Calculated properties

interstitial H near the interface of HfO2 on In-terminated InP(001), 0.1 Å into the amorphous HfO2 from interface 2, the lower cation-terminated (001) face of InP against HfO2, bonded to 1 O at charge +1, bonded to 1 O at charge -1 by HSE06 (remark: one site in one model; a metastable level; includes a wider rearrangement of the stack; the H stays a proton, with its electrons on the stack's own atoms; this method missed its lab check) => thermodynamic charge-state transition energy (0/-1) from the valence band top of InP 1.10 eV, (0/-1) charge transition level below the CBM of InP 0.22 eV, Et − Ev (0/-1), a-HfO2 2.64 eV, energy from the 0/-1 transition level up to the amorphous HfO2 CBM 2.92 eV
P on In's site near the interface of Al2O3 on In-terminated InP(001), 0.9 Å into the InP from interface 1, the upper cation-terminated (001) face of InP against Al2O3, at a site bonded to 3 O + 2 P by r2SCAN (remark: one site in one model; one charge is only metastable; the same calculation in HSE06 missed its lab check) => thermodynamic charge-state transition energy (0/-1) from the valence band top of InP 1.43 eV